| crystal | symmetry | case | functional | result |
|---|---|---|---|---|
| AgCuF₅ | C2/c | - | r²SCAN | bulk modulus B0 47 GPa |
| MgHgSi₂P₄ | I4̄ | carriers: both | PBEsol, with HSE06's band energies | μe (best axis, full e–ph matrix elements) 470 cm²/(V s); ab-plane electron mobility μe for tetragonal, trigonal or hexagonal symmetry 460 cm²/(V s); electron mobility along [001] (tetragonal) or [0001] (trigonal or hexagonal) 230 cm²/(V s); electron weighted mobility μw (mobility × DOS mass^(3/2)) 170 cm²/(V s); electron momentum relaxation time 89 fs; absolute value of the Seebeck coefficient S at n = 10¹⁸ cm⁻³ (n-type, same model) 370 μV/K |
| Co₅CdIn₁₀ | Pm | - | r²SCAN | volume 20.3 Å³/atom |
| Cu₂V₂O₇ | Pnma | temperature: 300 | r2SCAN+U | r2SCAN+U BTE 4ph share of heat-carrying phonon scattering at room temperature 20.5 %; r2SCAN+U BTE phonon MFP at 50% thermal conductivity accumulation at room temperature 20.0 nm |
| Na₂Fe₄CrV₅O₁₆ | C222₁ | - | r2SCAN+U | calculated Eg 0.94 eV |
| LiCuO₂ | P2₁/c | - | HSE | calculated direct band gap 2.80 eV; density 4.66 g/cm³; energy relative to competing phases 48 meV per atom |
| LaRhC₂ | P4₁ | - | r2SCAN+rVV10 | density 7.34 g/cm³; energy relative to competing phases -35 meV per atom; E_coh 6.82 eV atom⁻¹ |
| Ba₂PbInO₆ | Fm3̄m | - | r2SCAN+rVV10 | current spin polarisation (positive for majority spin) -92 %; vF (rms) 2.34 10⁵ m/s; ħω_p (minimum over directions) 2.26 eV; ρ × λ 25.2 10⁻¹⁶ Ω m²; resistivity–mean free path product along the most favorable axis 25.2 10⁻¹⁶ Ω m²; ρλ along the worst axis 25.2 10⁻¹⁶ Ω m² |
| WAlB | Cmcm | gap: HSE06, wavelength: 365, period: 100, width: 30, height: 150 | PBEsol, with independent particles | real part of the film's complex refractive index at 365 nm 4.05; film extinction coefficient at 365 nm 2.65 |
| Bi(IO₃)(SO₄) | P2₁/c | - | r2SCAN+rVV10 | E_f -1.14 eV atom⁻¹ |
| Lu₂ZnGaGeAsO₂ | R3m | - | r²SCAN | bulk modulus B0 97 GPa |
| BaNb₃S₆ | P6̄2m | - | r²SCAN | density 4.30 g/cm³; energy relative to competing phases -74 meV per atom; E_coh 5.52 eV atom⁻¹; density of states at the Fermi level 0.37 per eV per atom |